Computed values

B2GP-PLYP-D3(BJ)//ωB97X-D3(BJ) gives the gas-phase ion-pair formation e⁻ + GaMe3(C2H4) → GaMe3⁻ + C2H4⁺ + e⁻ (remark: not checked against measurements) a thermochemical threshold energy at 0 K of 10.69 eV.

transition-state theory on HSE06-D3(BJ)//r²SCAN+rVV10 gives H2O adsorbed on a full inhibitor layer of benzenethiol (bound by PhSH + OH* → C6H5S* + H2O; 4.2 per nm²) on amorphous HfO2 surface with an OH density of 6.7 nm⁻² (1.19 nm² cell, gas at 10 Pa) (remark: r2SCAN+rVV10 missed its lab check on layers' densities and losses; one patch of a glass that a learned potential made) a log10 of the equilibrium fractional coverage by the intact molecule, ignoring reactions (250 °C) of -3.2.

HSE06 on r²SCAN geometries gives an O atom (bonded to 2 Ga and 2 Zn; to 2 Ga and 1 Zn without the defect; 3.72 Å from the defect) at interstitial H (charge +1; as a hydroxyl; nearest metals Zn at 2.3 Å, Ga at 2.4 Å, Zn at 2.6 Å, Zn at 2.8 Å and Ga at 3.1 Å) in amorphous GaZnO_x (Ga/Zn = 2/1) (remark: such values missed their lab check; a learned potential made the glass) a quadrupole coupling C_Q of ¹⁷O of -4.19 MHz.

PBE0-D3(BJ)//ωB97X-D3(BJ) gives gaseous TaEt⁻ (quartet, anion of: ethyltantalum) (remark: the doublet is spin-contaminated, so the true gap may differ much) an electronic energy of the doublet relative to the quartet of 0.48 eV.

LAK on r²SCAN geometries gives an O atom (bonded to 3 Ga; 2.31 Å from the defect) at interstitial H (charge -1; as a hydroxyl; nearest metals Ga at 2.3 Å, Zn at 2.4 Å, Ga at 2.7 Å, Ga at 2.8 Å and Zn at 2.9 Å) in amorphous GaZnO_x (Ga/Zn = 1/2) (remark: such values missed their lab check; a learned potential made the glass; metals trap two of the electrons, and in HSE06 such forms are almost never as stable as charge +1) a quadrupole coupling C_Q of ¹⁷O of 5.06 MHz.

scalar-relativistic PBE0 gives an isolated C⁰–S⁰ atom pair (lowest electronic state found, classical scattering by the repulsive part of the potential, by centre-of-mass energy) (remark: not checked against measurements; the basis may hold a barely bound electron too tightly) a momentum-transfer cross section (at 3000 eV) of 0.153 Å².

RPBE ΔSCF on r²SCAN+rVV10 geometries gives a surface Ru atom (bonded to 3 H and 9 Ru, and to C of the adsorbate; 0.7 Å above the adsorbate-free surface's top heavy atom) beside intact adsorbed 1,3-dimethylimidazol-2-ylidene on Ru(0001), with a full layer of H in fcc hollows (coverage 0.99 per nm²) (remark: its lab check passed, but had no case like this; at best metastable, as a reacted form is lower) a core-level Ru 3d5/2 binding energy (from the Fermi level, calibrated to one measured line) of 279.96 eV and a core-level Ru 3d5/2 binding-energy shift (relative to the substrate's own line) of -0.03 eV.

RPBE//rev-vdW-DF2 predicts that the reaction 3 MoCl4(g) + 1/2 Si2Cl6(g) + 15/2 H2(g) → Mo3Si(s) + 15 HCl(g) (remark: this method missed its lab check, putting depositions too far uphill) has an electronic reaction energy of 2.84 eV, a reaction free energy with each gas at 1 bar (200 °C) of 0.41 eV, a reaction free energy with each gas at 1 bar (300 °C) of -0.10 eV and a reaction free energy with each gas at 1 bar (400 °C) of -0.61 eV.